Formula, Symmetry, Method, Net magnetic moment [μB/atom], measured
LiFe5O8, P4332, r2SCAN+U, 0.36, "saturation moment per atom = 0.34 μB (absolute saturation, 0 K)"
HfW4C5, R-3m, r2SCAN meta-GGA, 0.00, -
NiMnTi2N4, "Pmmn, no. 59", r2SCAN meta-GGA, 0.00, -
CaAg2HfO4, P2, r2SCAN meta-GGA, 0.00, -
Y2NiSnSe6, "P-31m, no. 162", r2SCAN+rVV10, 0.00, -
Cu2ZnSiO4, "I-42m, no. 121", r2SCAN meta-GGA, 0.00, -
YMgFe2, "P63/mmc, no. 194", r2SCAN meta-GGA, 0.00, -
ZnAl2SnO5, Cm, r2SCAN+rVV10, 0.00, -
Mn3MoO6, "R3, no. 146", HSE06 hybrid DFT, 0.00, -
Mn2Co4GeAs, "P4/mmm, no. 123", r2SCAN meta-GGA, 1.38, -
Ba6Si2OS, "R-3, no. 148", r2SCAN+rVV10, 0.00, -
RuV2O5, "C2, no. 5", r2SCAN+U, 0.31, -
B2O2S, "R32, no. 155", r2SCAN+rVV10, 0.00, -
SrTiO2, "P4/nmm, no. 129", r2SCAN+U, 0.00, -
NaAsSe2, "Pc, no. 7", r2SCAN+rVV10, 0.00, -
Mg2NiP2, "Cmcm, no. 63", r2SCAN+rVV10, 0.00, -